DFT results

r2SCAN+rVV10 predicts that the (010) surface of Ti5ZrN6 (C2/m, no. 12) (9.2 Å thick) has an electronic density of states near the Fermi level (within about 0.2 eV) of 0.364 states/eV per atom.
DFT (PBE) predicts that the (100) surface of orthorhombic PtSi (Pnma) (8.5 Å film) has an electronic density of states near the Fermi level (within about 0.2 eV) of 0.354 states/eV per atom.
rev-vdW-DF2 predicts that FeMnCl4 (C2/m, no. 12) has an electronic density of states near the Fermi level (within about 0.2 eV) of 0.670 states/eV per atom, a spin polarization P close to the Fermi level of -99.99 % and a maximum atom-resolved spin moment of 4.410 μ_B.
DFT (PBE) gives the (111) surface of L12 In3Sc (Pm-3m, no. 221) (10.3 Å thick) (remark: doubtful) an electronic density of states near the Fermi level (within about 0.2 eV) of 0.539 states/eV per atom.
DFT (PBE) predicts that ordered Hf0.5Zr0.5H2 (C2/m, no. 12) has an electronic density of states near the Fermi level (within about 0.2 eV) of 0.197 states/eV per atom.
DFT (PBE) gives the (100) surface of Mo5W (P2/m, no. 10) (8.2 Å thick) an electronic density of states near the Fermi level (within about 0.2 eV) of 0.743 states/eV per atom.
DFT (PBEsol) gives the (001) surface of rock-salt LaSb (Fm-3m) (16.4 Å film) (remark: doubtful) an electronic density of states near the Fermi level (within about 0.2 eV) of 0.124 states/eV per atom.
DFT (PBEsol) predicts that B2 FeRh (Pm-3m) (remark: doubtful) has an electronic density of states near the Fermi level (within about 0.2 eV) of 0.935 states/eV per atom.
DFT (PBE) gives the (110) surface of CuCoAl2 (P4/mmm, no. 123) (6.0 Å thick) an electronic density of states near the Fermi level (within about 0.2 eV) of 0.596 states/eV per atom.
DFT (r2SCAN) gives the (100) surface of SnNi2Sc2 (P4/mbm, no. 127) (7.1 Å thick) an electronic density of states near the Fermi level (within about 0.2 eV) of 0.657 states/eV per atom.
DFT (LDA) gives the (10-10) surface of PtCu5 (P-3m1) (9.0 Å film) an electronic density of states near the Fermi level (within about 0.2 eV) of 0.395 states/eV per atom.
DFT (r2SCAN) predicts that the (100) surface of Ni4As3Bi (Imm2) (3.7 Å film) has an electronic density of states near the Fermi level (within about 0.2 eV) of 0.475 states/eV per atom.